Computed values

- lanthanum scandium gallium garnet (La3Sc2Ga3O12) in Ia-3d: HSE06 hybrid DFT theoretical minimum direct energy gap 5.02 eV, bandgap calculated with spin–orbit coupling (SOC) 5.01 eV